Simulation summary

KLaSn2O6 in Amm2, +2% biaxial strain in the (010) plane
functional: PET-OMat-S (machine-learned potential)
strain energy: 8.771 meV atom⁻¹
direction-averaged in-plane stress σ_ip (positive for tension): 4.736 GPa

Pb2ZrTiO6 in Imm2, No. 44, +1.5% shear strain between [001] and [010]
functional: SevenNet-l3i5+D3(BJ) (machine-learned potential)
strain energy: 0.295 meV atom⁻¹
shearing stress (τ): 0.552 GPa

Cd8SSe7 in Pm, +6.75% shear strain between [100] and [001]
functional: PET-OMAD-S+D3(BJ) (machine-learned potential)
strain energy: 4.648 meV atom⁻¹
shearing stress (τ): 0.819 GPa

KCuH3 in I4/mcm, No. 140, +2.4% uniaxial strain along [110]
functional: PBE+D3(BJ)
remark: doubtful: the cells may differ in a second way, such as a distortion that only some of them made, so their differences needn't come from the stated change
strain energy: -0.985 meV atom⁻¹
uniaxial normal stress (compression negative): -0.370 GPa

L11 CoPt, -4.5% uniaxial strain along [0001]
functional: MEAM (force field)
strain energy: 20.68 meV atom⁻¹
uniaxial normal stress (compression negative): -10.68 GPa

Zr3Ge3N8 in R3, No. 146, -1% biaxial strain in the (0001) plane
functional: PET-MAD-S 1.6 (machine-learned potential)
strain energy: 2.067 meV atom⁻¹
direction-averaged in-plane stress σ_ip (positive for tension): -2.851 GPa

YSc4N5 in R-3m, No. 166, -3% biaxial strain in the (0001) plane
functional: GGA-PBEsol
strain energy: 32.69 meV atom⁻¹
direction-averaged in-plane stress σ_ip (positive for tension): -15.24 GPa

MgCdS2 in R3m, -3% biaxial strain in the (10-10) plane
functional: GGA-PBE
strain energy: 10.94 meV atom⁻¹
direction-averaged in-plane stress σ_ip (positive for tension): -2.308 GPa

PtAsF, two-dimensional crystal, +1.5% uniaxial strain in its plane, at right angles to a shortest lattice vector
functional: LDA
strain energy: 0.972 meV atom⁻¹
in-plane uniaxial stress (+ tensile, − compressive): 0.633 N/m

HfZrSi2O8 in C222, +1% uniaxial strain along [100]
functional: GGA-PBE
strain energy: 0.628 meV atom⁻¹
uniaxial normal stress (compression negative): 1.764 GPa

Ag2Li2Ta3NbO12 in R3, No. 146, -0.8% biaxial strain in the (0001) plane
functional: PET-OMat-S (machine-learned potential)
strain energy: 0.977 meV atom⁻¹
direction-averaged in-plane stress σ_ip (positive for tension): -1.645 GPa

2H delafossite CuInO2, +1.2% shear strain between [11-20] and [0001]
functional: PET-OMAD-S (machine-learned potential)
strain energy: 0.078 meV atom⁻¹
shearing stress (τ): 0.152 GPa

ordered GaTe0.5Se0.5 in R3m, No. 160, +1.5% uniaxial strain along [1-100]
functional: PBE+D3(BJ)
strain energy: 1.322 meV atom⁻¹
uniaxial normal stress (compression negative): 1.034 GPa

Sr3HfTi2O9 in P4/mmm, No. 123, -1% biaxial strain in the (001) plane
functional: GGA-PBE
strain energy: 3.126 meV atom⁻¹
direction-averaged in-plane stress σ_ip (positive for tension): -3.799 GPa

In2Ga3As5 in R3m, +2% biaxial strain in the (0001) plane
functional: PET-OMat-S (machine-learned potential)
strain energy: 7.229 meV atom⁻¹
direction-averaged in-plane stress σ_ip (positive for tension): 2.154 GPa

YScGaN3 in Cm, No. 8, +4.5% biaxial strain in the (001) plane
functional: GGA-PBEsol
strain energy: 44.82 meV atom⁻¹
direction-averaged in-plane stress σ_ip (positive for tension): 12.29 GPa

TiCrN2 in P3m1, No. 156, +1.5% uniaxial strain along [0001], other dimensions held
functional: PET-OMat-S (machine-learned potential)
strain energy: 2.160 meV atom⁻¹
uniaxial normal stress (compression negative): 3.575 GPa

In8AsPSb6 in Imm2, +1.5% uniaxial strain along [100], other dimensions held
functional: r²SCAN
strain energy: 1.774 meV atom⁻¹
uniaxial normal stress (compression negative): 1.147 GPa

Z phase (NbCrN), -1.5% biaxial strain in the (001) plane
functional: PET-MAD-S 1.6 (machine-learned potential)
strain energy: 11.69 meV atom⁻¹
direction-averaged in-plane stress σ_ip (positive for tension): -11.51 GPa

α-TiPd, +3% uniaxial strain along [010]
functional: PET-MAD-S 1.6 (machine-learned potential)
strain energy: 7.311 meV atom⁻¹
uniaxial normal stress (compression negative): 4.610 GPa

Li2IrReO6 in R3, No. 146, -2% biaxial strain in the (0001) plane
functional: GGA-PBEsol
strain energy: 5.418 meV atom⁻¹
direction-averaged in-plane stress σ_ip (positive for tension): -4.145 GPa

tetragonal SrTiO3, -1.5% biaxial strain in the (001) plane
functional: PET-OMat-S (machine-learned potential)
strain energy: 5.302 meV atom⁻¹
direction-averaged in-plane stress σ_ip (positive for tension): -4.696 GPa

SnPt2S2Te3Se, two-dimensional crystal, +2.4% uniaxial strain along a shortest lattice vector, other dimensions held
functional: PET-MAD-S 1.6 (machine-learned potential)
strain energy: 4.993 meV atom⁻¹
in-plane uniaxial stress (+ tensile, − compressive): 1.565 N/m

pyrochlore La2Ti2O7 in Fd-3m, No. 227, +3% biaxial strain in the (110) plane, other dimensions held
functional: r²SCAN
remark: doubtful
strain energy: 28.50 meV atom⁻¹